First-principles data

At the r²SCAN level, milotaite (PdSbSe) shows a density of states N(E) averaged over approximately EF ± 0.4 eV of 0.393 states/eV per atom.

At the r²SCAN level, Ba3Al2Si2 (Immm) shows a density of states N(E) averaged over approximately EF ± 0.4 eV of 0.435 states/eV per atom.

At the PBE level, Tl2VCS (P-6m2) shows a density of states N(E) averaged over approximately EF ± 0.4 eV of 0.462 states/eV per atom, a spin polarization around the Fermi energy of 54.21 % and a highest spin magnetic moment among all atomic sites of 1.001 Bohr magnetons.

According to r2SCAN+rVV10, a neutral sulfur-on-platinum antisite (next to 3 S and 3 Se) in ordered PtSSe0.5Te0.5 (P3m1) (24 atoms/cell) has a density of states N(E) averaged over approximately EF ± 0.4 eV of 0.229 states/eV per atom.

According to PBE, a neutral N vacancy in CrN (I4/mmm) (32-atom cell) (remark: doubtful) has a density of states N(E) averaged over approximately EF ± 0.4 eV of 0.640 states/eV per atom and a spin polarization around the Fermi energy of -0.44 %.

According to PBE, a neutral Cu-on-Ag antisite (site 2 of 2) in Ag2Cu3Se4 (P-43m) (36-atom cell) has a density of states N(E) averaged over approximately EF ± 0.4 eV of 0.644 states/eV per atom.

At the r2SCAN+D3(BJ) level, GeSi3C3Sn (P3m1) shows a density of states N(E) averaged over approximately EF ± 0.4 eV of 0.133 states/eV per atom.

At the r²SCAN level, CuNi3Al4 (Im-3m) shows a density of states N(E) averaged over approximately EF ± 0.4 eV of 0.322 states/eV per atom.